Calculated properties

At the r²SCAN level, B4P3As in P3m1 shows a volume of 12.1 Å³ per atom.

According to r²SCAN, a PdFeYSi$_2$(100) slab in No. 119 (9.9 Å thick) (remark: doubtful: it includes the strain energy of another functional's geometry) has a surface energy of 1.72 J/m².